We ran GGA-PBEsol on the Hf (110) surface [Fm-3m, No. 225] (18.7 Å film) and found that its average nearest-neighbor distance is 3.063 Å, its distance between the top and bottom atomic planes of the slab is 16.90 Å and its minimum nearest-neighbour distance is 2.981 Å. We ran PET-OMat-S (machine-learned potential) on the neutral point defect Bi_{Te} in BiTeCl [P63mc, No. 186] (under -1% of biaxial strain in the (0001) plane (on the ordered crystal's own axes), 24-atom cell, from the pure elements) (remark: doubtful: it includes the strain energy of another functional's geometry) and found that its ΔEf is 1.20 eV. We ran r2SCAN+rVV10 on the (100) surface of Nb2CN [C2/m] (13.4 Å film) and found that its D(E) averaged from about 0.2 eV below to about 0.2 eV above EF is 0.354 states/eV per atom. When a sheet of ScBiSb2Se3Te3 is calculated with GGA-PBE, the theoretical largest gap near EF is 0.876 eV and the theoretical energy separation between the highest filled and lowest empty states is 0.876 eV. When the η-AuSn4 (001) surface [Ccce, No. 68] (6.5 Å film) is calculated with MACE-MPA-0 (machine-learned potential), the E_surf is 0.37 J/m². When the NbWSi4 (010) surface [Cmmm, No. 65] (16.1 Å film) is calculated with SevenNet-0 (machine-learned potential), the E_surf is 1.24 J/m². When the chalcopyrite MgSiN2 (110) surface (9.8 Å film) is calculated with MACE-MPA-0+D3(BJ) (machine-learned potential), the E_surf is 2.75 J/m². When La4AgAuCu2Se8 [P2, No. 3] is calculated with r2SCAN+D4, the electron effective mass m* is 0.41 m_0.